Simulation summary

At the HSE level, monoclinic Lu2NCl3 (P2_1/m) shows a net magnetic moment of 0.00 μB/atom.
At the r²SCAN level, rhombohedral LiTlPdF6 (R-3) shows a net magnetic moment of 0.00 μB/atom.
At the r²SCAN level, tetragonal LiYbO2 (I4_1/amd) shows a volume of 12.0 Å³/atom.
According to r2SCAN+U, Ni2FeCl6 (P42/mnm) has a net magnetic moment of 0.00 μB/atom.
According to r2SCAN+rVV10, KBrO3 (R3m) has a formation energy of -0.72 eV/atom. As measured, it has a formation enthalpy of -0.746 eV/atom (single crystal, 298 K).
According to r2SCAN+U, monoclinic Co9O10 (C2) has a net magnetic moment of 0.05 μB/atom.
At the HSE level, Ba2YO2(AsO4) (Amm2) shows a computed least direct gap of 5.00 eV, a density of 5.74 g/cm³ and an energy above competing phases of 93 meV/atom.
According to r²SCAN, GdRh2B2C (I4/mmm) has a formation energy of -0.66 eV/atom.
At the r²SCAN level, cubic PtSnTe (P2_13) shows a formation energy of -0.55 eV/atom.
According to r²SCAN, hexagonal AcMnGe (P6_3/mmc) has a formation energy of -0.55 eV/atom.
According to r²SCAN, CaMo6S8 (R-3) has a formation energy of -1.03 eV/atom.
According to DD-r2SCANH with spin-orbit coupling, Cs2AlH3 (P63mc) has an excess of the least direct gap over the band gap by DD-r2SCANH of 0.00 eV.